Simulation summary

* Hf2RuPdP2 (space group I-42d): PET-MAD-S 1.6 (machine-learned potential) (remark: without LO-TO splitting) maximum zone-center phonon frequency (no LO-TO splitting) 307 cm⁻¹
* ScTaS4 (space group P2/m): rVV10 (remark: without LO-TO splitting) maximum zone-center phonon frequency (no LO-TO splitting) 347 cm⁻¹
* Sc3CuPd (space group P2/m): PET-OMat-S (machine-learned potential) (remark: without LO-TO splitting) maximum zone-center phonon frequency (no LO-TO splitting) 233 cm⁻¹
* Rh3Ni3Ag2Al8 (space group P4/mmm): PET-OMat-S (machine-learned potential) (remark: without LO-TO splitting) maximum zone-center phonon frequency (no LO-TO splitting) 332 cm⁻¹
* Ir3Ni5 (space group Cmmm): MACE-MPA-0 (machine-learned potential) (remark: without LO-TO splitting) maximum zone-center phonon frequency (no LO-TO splitting) 233 cm⁻¹
* MnCuCoAl (space group F-43m): HSE12s (remark: without LO-TO splitting) maximum zone-center phonon frequency (no LO-TO splitting) 275 cm⁻¹
* Au2GaAsSe4 (space group I-4): PET-OMat-S+D3(BJ) (machine-learned potential) (remark: without LO-TO splitting) maximum zone-center phonon frequency (no LO-TO splitting) 221 cm⁻¹
* La4In2O (space group I4/mmm): MACE-MPA-0 (machine-learned potential) (remark: without LO-TO splitting) maximum zone-center phonon frequency (no LO-TO splitting) 254 cm⁻¹
* Ta4NbGa3 (space group I4/mmm): MACE-MPA-0 (machine-learned potential) (remark: without LO-TO splitting) maximum zone-center phonon frequency (no LO-TO splitting) 170 cm⁻¹
* Ti2Si2WC5 (space group P3m1): PET-OMat-S (machine-learned potential) (remark: without LO-TO splitting) maximum zone-center phonon frequency (no LO-TO splitting) 766 cm⁻¹
* CsK2AsO4 (space group I-42m): MACE-MPA-0 (machine-learned potential) (remark: without LO-TO splitting) maximum zone-center phonon frequency (no LO-TO splitting) 742 cm⁻¹
* NaBeAs (space group P6_3/mmc), -2% biaxial strain in the (10-10) plane: r2SCAN (remark: without LO-TO splitting) maximum zone-center phonon frequency (no LO-TO splitting) 610 cm⁻¹
* Ba2CaRuSe6 (space group I4/m): MACE-MPA-0 (machine-learned potential) (remark: without LO-TO splitting) maximum zone-center phonon frequency (no LO-TO splitting) 203 cm⁻¹
* NbRu5PtAl5 (space group I-4m2): SevenNet-l3i5 (machine-learned potential) (remark: without LO-TO splitting) maximum zone-center phonon frequency (no LO-TO splitting) 350 cm⁻¹
* HfIr5Sn4 (space group P4/mmm): PET-OMat-S (machine-learned potential) (remark: without LO-TO splitting) maximum zone-center phonon frequency (no LO-TO splitting) 169 cm⁻¹
* YI3 (yttrium iodide) (space group P6_3/m): r2SCAN (remark: without LO-TO splitting) maximum zone-center phonon frequency (no LO-TO splitting) 180 cm⁻¹
* Pt4In3Ge (space group I4/mmm): PET-OMAD-S (machine-learned potential) (remark: doubtful: it relaxed to a cell whose proportions differ from the given one's by over 8%; without LO-TO splitting) maximum zone-center phonon frequency (no LO-TO splitting) 188 cm⁻¹
* C6H9N3Te2 (space group P2_1): rVV10 (remark: without LO-TO splitting) maximum zone-center phonon frequency (no LO-TO splitting) 3181 cm⁻¹
* Mo2CoAg (space group Pmm2): SevenNet-l3i5 (machine-learned potential) (remark: without LO-TO splitting) maximum zone-center phonon frequency (no LO-TO splitting) 229 cm⁻¹
* CuTlTe2 (space group P-4m2): PBEsol+D3(BJ) (remark: without LO-TO splitting) maximum zone-center phonon frequency (no LO-TO splitting) 192 cm⁻¹
* AgPbTeF (space group P4/nmm): SevenNet-l3i5 (machine-learned potential) (remark: without LO-TO splitting) maximum zone-center phonon frequency (no LO-TO splitting) 195 cm⁻¹
* Ta2P (space group I4/mcm): PBEsol (remark: without LO-TO splitting) maximum zone-center phonon frequency (no LO-TO splitting) 397 cm⁻¹
* Fe2AuPdNi4 (space group P4/mmm): PBEsol (remark: without LO-TO splitting) maximum zone-center phonon frequency (no LO-TO splitting) 252 cm⁻¹
* LaPd4Al3 (space group C2/m): PET-OMat-S (machine-learned potential) (remark: without LO-TO splitting) maximum zone-center phonon frequency (no LO-TO splitting) 313 cm⁻¹